Os (osmium) in P63/mmc, no. 194, freestanding 3.01-nm-thick (11-20)-oriented thin film, 22 atomic layers; DFT (r2SCAN) (remark: magnetic here, unlike the bulk, perhaps spuriously); relaxed d_1,2 (top layer = 1): 1.244 Å; relaxed d_2,3 (top layer = 1): 1.377 Å; relaxed d_3,4 (top layer = 1): 1.375 Å